Si hopping along Si⁰-Si²⁺-O at a Si(110)/SiO2 interface, model H (entry 9: Si-Si 2.36 Å, Si-O-Si 122°) was studied in HSE06 (VASP, on a learned potential's structure, mesh: 2), where its formation energy referenced to the atom in crystalline Si equals 2.78 eV.
Within HSE06 (CP2K, on a learned potential's structure, auxiliary basis: admm-tz2p), the P hop along Si³⁺–O–Si³⁺ across site 19 (∠Si–O–Si = 138°) in model C of the SiO₂/Si(110) interface is found to have a total-energy change for the migration step of -0.02 eV.
sample 11 of the contact of amorphous Ti₀.₅₀Si₀.₅₀ on silicon with Si replaced by Al at plane 3, site 1 (4 Si neighbours) was studied in HSE06 with spin–orbit coupling, where its dopant segregation energy referenced to the bulk equals -0.84 eV and its ΔSBH for electrons equals 0.279 eV.
Within r²SCAN (CP2K, on a learned potential's structure, mesh ang: 28, transmission mesh ang: 130), a Σ19(331) grain boundary in Rh with O at interstitial site 1 is found to have a specific GB resistivity γ of 0.594 fΩ m².
Within r²SCAN (VASP, on a learned potential's structure, mesh: 4), S hopping along Si⁰-Si²⁺-O at a Si(001)/SiO2 interface, model B (entry 45: Si-Si 2.33 Å, Si-O-Si 149°) is found to have a migration barrier of 2.78 eV.
the B hop along Si(0)-Ge-O at a strain of -5.0% (Ge in place of Si(II), Si(001)/SiO₂ interface, model A, entry #32, r(Si-Si) = 2.36 Å, θ(Si-O-Si) = 142°) was studied in HSE, where its formation energy referenced to the atom in crystalline Si equals 3.20 eV and its total-energy change for the migration step equals -0.720 eV.
the Cu Σ5(100) twist boundary with O_i at interstitial site 2 and S_Cu at the tight site was studied in r²SCAN, where its average segregation energy per defect equals -0.24 eV, its boundary energy γ equals 0.59 J m-2, its excess volume per unit area equals 1.03 Å and its specific GB resistivity γ equals 1.060 fΩ m².
Within r²SCAN (VASP, on a learned potential's structure, mesh: 2), the interfacial O-Si⁴⁺-O hop of Ge in Si(110)/SiO₂ (model D, site 28, θ(Si-O-Si) = 158°, 135°) is found to have a total-energy change for the migration step of -0.830 eV.
a Σ27(115) grain boundary in Cu (structure 2) with S at interstitial site 3 was studied in r²SCAN (CP2K, on a learned potential's structure, mesh ang: 27, transmission mesh ang: 130), where its specific GB resistivity γ equals 0.666 fΩ m².
Within PET-MAD (a learned potential), oxygen on a monolayer of Al on Ag(111) at +3% strain is found to have an O adsorption energy at 1/4 ML coverage of -5.27 eV, an adsorption energy of oxygen on increasing the coverage from 1/4 to 1/2 ML of -5.65 eV, an adsorption energy of oxygen on increasing the coverage from 1/2 to 1 ML of -6.90 eV and a perpendicular stretch frequency ν_⊥ of O adatoms at 1/4 ML of 303 cm-1.
Within r²SCAN (VASP, free layers: 2, k points: 12, layers: 4), O₂ on Pd(111) in the presence of 1/2 ML of O adatoms is found to have an activation energy for O₂ dissociation of 1.84 eV, a dissociative chemisorption energy ΔE_diss of O₂ of 0.55 eV and an electron work function prior to the arrival of O₂ of 6.28 eV.
an oxygen adlayer on a Cu(ML)/Cu/Co(0001) stack subjected to +5% strain was studied in the mean of r²SCAN and BEEF-vdW, where its O adsorption energy at 1/4 ML coverage equals -1.75 eV, its adsorption energy of oxygen on increasing the coverage from 1/4 to 1/2 ML equals -0.43 eV, its adsorption energy of oxygen on increasing the coverage from 1/2 to 1 ML equals 1.03 eV and its surface–subsurface layer swap energy with adsorbed O equals 0.00 eV/atom.
Within r²SCAN (our DFT code, on a learned potential's structure, lead ang: 32, mesh ang: 28, transmission mesh ang: 130), a Σ3(111) grain boundary in Mo is found to have a specific GB resistivity γ of 0.77 fΩ m².
Within CCSD(T) at the basis limit, the insertion GaH + H₃C–SiH₃ → H₃C–GaH–SiH₃ is found to have an insertion barrier relative to separated reactants of 142.44 kJ/mol and a ΔE of reaction of -62.87 kJ/mol.
Within r²SCAN, the Mo Σ5(210) grain boundary with O at interstitial site 1 is found to have an average segregation energy per defect of -3.09 eV, a boundary energy γ of 0.0200 J m-2 and an excess volume per unit area of 0.568 Å.
As_Si at the a-Ti₀.₅₀Si₀.₅₀/Si interface (wide sample 1, layer 2, site 7, nearest neighbors: 2 Ti, 4 Si) was studied in r²SCAN (our DFT code, on VASP's structure, k points: 3), where its dopant segregation energy referenced to the bulk equals -0.55 eV and its ΔSBH for electrons equals -0.079 eV.